First-principles data

[rVV10] LaFAt2 (#160), Te on the At site (TeAt) (site 1 of 2), site fraction 1/14: total spin magnetic moment of the cell = 0.975 Bohr magnetons, highest spin moment of any atom = 0.437 Bohr magnetons
[HSEsol] CrNbCN (#123), neutral interstitial O atom (O_i), periodic cell with 32 atoms: total spin magnetic moment of the cell = 0.005 Bohr magnetons, highest spin moment of any atom = 2.600 Bohr magnetons
[hybrid DFT (HSE06)] (001) Y2Te3 surface (#70), 12.9 Å slab: EA = 3.70 eV
[BEEF-vdW] (11-20) LuAuSi surface (#187), 8.5 Å slab (remark: doubtful: it includes the strain energy of another functional's geometry): surface energy per unit area = 1.34 J m-2
[HSEsol] Sb2SSe2 (#166), 2D form, 2-layer stack: ionization energy = 5.59 eV
[DFT (PBEsol)] K2AgAuSe2 (Amm2): G_Hill = 16.14 GPa, Young's modulus E in the Hill approximation = 41.92 GPa, Poisson's ratio (Hill) = 0.299, polycrystalline longitudinal sound velocity = 3.167 km/s, transverse elastic wave velocity in the polycrystal = 1.697 km/s, Debye temperature ΘD from the average sound velocity = 188.8 K
[r2SCAN+SOC] Fe (#166): electronic DOS in a window of about ±0.2 eV centered on the Fermi energy = 1.257 states/eV per atom
[DFT-LDA] ordered Hf0.25Zr0.75S2 (#166): elastic stiffness coefficient c13 = 12.51 GPa, elastic stiffness coefficient c33 = 40.53 GPa, elastic stiffness coefficient c44 = 3.46 GPa, Poisson's ratio (Hill) = 0.296
[DFT-LDA] Bi2AsTe (#166), neutral As-on-Bi antisite defect (AsBi), periodic cell with 32 atoms: electronic DOS in a window of about ±0.4 eV centered on the Fermi energy = 0.502 states/eV per atom
[DFT (PBEsol)] (100) ordered Hg0.5Zn0.5Te surface (#31), 6.6 Å slab: ionization energy = 5.07 eV
[SevenNet-l3i5 (machine-learned potential)] CuCrS2 (R3m), (11-20) surface, 6.9 Å film: surface energy per unit area = 0.50 J m-2
[DFT (r2SCAN)] (001) ordered InAs0.6Sb0.4 surface (#12), 13.1 Å slab (remark: doubtful: it includes the strain energy of another functional's geometry): surface energy per unit area = 0.34 J m-2
[HSEsol] (010) CuInGa3 surface (#11), 5.8 Å slab (remark: doubtful: it includes the strain energy of another functional's geometry): surface energy per unit area = 0.78 J m-2
[r2SCAN+D3(BJ)] corundum-type In2S3, Ag on the In site (AgIn), site fraction 1/16: total spin magnetic moment of the cell = 2 Bohr magnetons, highest spin moment of any atom = 0.384 Bohr magnetons
[DFT (r2SCAN)] HfZr3MoC5 (#8): a-axis lattice constant = 5.662 angstrom, lattice parameter b = 9.807 angstrom, c-axis lattice parameter = 13.46 angstrom
[hybrid DFT (HSE06)] MgPtCu4 (F-43m): electronic DOS in a window of about ±0.4 eV centered on the Fermi energy = 0.269 states/eV per atom
[mTASK] (001) BaCuAs surface (#198), 6.6 Å slab: EA = 0.65 eV
[DFT (PBEsol)] cubic perovskite BaNbO3 (#221), W on the Nb site (WNb), site fraction 1/7: substitutional energy = 2.29 eV
[SG4] TiTe3 (P-1): electronic DOS in a window of about ±0.4 eV centered on the Fermi energy = 0.428 states/eV per atom
[EV93] MnBr2 (P63mc), sheet, 3 layers: highest spin moment of any atom = 4.466 Bohr magnetons
[hybrid DFT (HSE06)] Ni2AuAgSn4 (#12), neutral Au-on-Ni antisite defect (AuNi), periodic cell with 32 atoms: electronic DOS in a window of about ±0.4 eV centered on the Fermi energy = 0.307 states/eV per atom
[WC] Mo, substitutional Ce dopant (CeMo), site fraction 1/32 (remark: doubtful): electronic DOS in a window of about ±0.4 eV centered on the Fermi energy = 0.682 states/eV per atom
[hybrid DFT (HSE06)] six-layer hexagonal BaRuO3, Sn on the Ru site (SnRu) (site 2 of 2), site fraction 1/6: substitutional energy = -1.19 eV
[hybrid DFT (HSE06)] YPt2Ge (P63/mmc), Pd substituting for Pt, 1 in 16: electronic DOS in a window of about ±0.4 eV centered on the Fermi energy = 0.286 states/eV per atom
[PET-OMat-S+D3(BJ) (machine-learned potential)] HfS3 (#11), Sc on the Hf site (ScHf), site fraction 1/8: substitutional energy = 0.46 eV
[DFT (r2SCAN)] LaRuPdSi2 (I-4m2): a-axis lattice constant = 4.146 angstrom, c-axis lattice parameter = 10.39 angstrom
[hybrid DFT (HSE06)] β-NaFeO2-type MgSiN2, Ir on the Mg site (IrMg), site fraction 1/8: calculated largest Eg near the Fermi energy = 2.094 eV, calculated HOMO-LUMO gap = 2.094 eV, total spin magnetic moment of the cell = 1 Bohr magnetons, highest spin moment of any atom = 0.510 Bohr magnetons [experiment: undoped MgSiN2 (Pna21): band gap = 5.6 eV (X-ray emission and absorption)]
[HISS] TaPt2S2Se4 (#8), 2D form, 2-layer stack: calculated band-gap energy = 0.00 eV
[hybrid DFT (HSE06)] (100) CaRuCuSi2 surface (#119), 6.0 Å slab: calculated band-gap energy = 0.00 eV
[PET-MAD-S 1.6 (machine-learned potential)] RhZn8 (#139) (remark: doubtful: it relaxed to a cell whose proportions differ from the given one's by over 8%): lowest zone-center optical phonon frequency (negative if imaginary) = 58.82 cm⁻¹
[AM05] (11-20) LaFeSi2 surface (#166), 7.8 Å slab (remark: doubtful): electronic DOS in a window of about ±0.2 eV centered on the Fermi energy = 0.849 states/eV per atom, degree of spin polarisation around EF = -3.06 %, highest spin moment of any atom = 1.957 Bohr magnetons
[SG4] NbW3S2Se6 (#44), Ga on the W site (GaW) (next to 6 Se), site fraction 1/6 (remark: doubtful: it includes the strain energy of another functional's geometry): substitutional energy = 3.78 eV